Simulation summary

Q: What does r²SCAN give for Cu2 Ge1 S2 Se1 (Imm2)?
A: The volume per atom is 19 Å3/atom.